Task: estimate the DFT (r2SCAN) result for ScNi2Si3 (I4/mmm, No. 139).
Answer: shear modulus G 84 GPa and modulus of elasticity 212 GPa

Task: estimate the DFT (r2SCAN) result for Sc3Co3Ge2As (P-62m, No. 189).
Answer: shear modulus G 78 GPa and modulus of elasticity 194 GPa

Task: estimate the DFT (r2SCAN) result for Y2Co3Zn14 (R-3m).
Answer: shear modulus G 56 GPa and modulus of elasticity 143 GPa

Task: estimate the DFT (r2SCAN) result for LiAgSn2F10·2H2O (P1, No. 1).
Answer: shear modulus G 9 GPa and modulus of elasticity 25 GPa

Q: What does DFT (r2SCAN) give for Sc16RuGa6Al9 (Fm-3m, No. 225)?
A: The shear modulus G is 42 GPa and the modulus of elasticity is 108 GPa.

Task: estimate the DFT (r2SCAN) result for Hf5MnSb2 (I4/mcm).
Answer: shear modulus G 62 GPa and modulus of elasticity 158 GPa

Task: estimate the DFT (PBEsol) result for Mn2B5 (C2/m, No. 12).
Answer: shear modulus G 232 GPa and modulus of elasticity 552 GPa

Task: estimate the r2SCAN+U result for Y2Cu2O5 (P21/m).
Answer: shear modulus G 49 GPa and modulus of elasticity 130 GPa

Q: What does DFT (r2SCAN) give for Mn2ZnSi3 (Amm2, No. 38)?
A: The shear modulus G is 153 GPa and the modulus of elasticity is 367 GPa.

Q: What does DFT (r2SCAN) give for La4Fe6O15 (Cm, No. 8)?
A: The shear modulus G is 43 GPa and the modulus of elasticity is 115 GPa.

Task: estimate the DFT (PBEsol) result for Be3Zn3P4 (Pmm2, No. 25).
Answer: shear modulus G 45 GPa and modulus of elasticity 115 GPa

Task: estimate the r2SCAN+rVV10 result for Ca4GeSi4O14·5H2O (P1).
Answer: shear modulus G 53 GPa and modulus of elasticity 132 GPa